According to HSE06, the La(Si) defect in 3C-silicon carbide in F-43m (remark: this charge state isn't settled) has a distance from the La atom to its nearest neighbour, C (charge +2) of 2.29 Å and a displacement of the La atom from the lattice site (charge +2) of 0.23 Å.
At the HSE06 level, the La(C) defect in diamond (carbon) shows a distance from the La atom to its nearest neighbour, C (charge -1) of 2.03 Å and a displacement of the La atom from the lattice site (charge -1) of 0.05 Å.